Formula, Space group, Theory, Result, observed
Tl2BaSb2, P-6m2, r2SCAN+rVV10, atomic volume 37.1 Å³/atom, -
SrSnO3, R-3, r2SCAN+rVV10, calculated density 5.80 g/cm3; cohesive energy per atom 5.28 eV/atom, "SrSnO3 (orthorhombic, Pnma): density 6.56 g/cm³ (powder, X-ray density)"